DFT results

PET-MAD-S 1.6 (machine-learned potential) run on Si₃CGe₂ (space group Imm2) finished: V/N = 16.9 Å^3/atom
PBEsol run on Ti₂Pd₃ (space group Cmcm), (001)-oriented surface, 6.8 Å film finished: density of states N(E) averaged over approximately E_F ± 0.2 eV = 0.966 states/eV per atom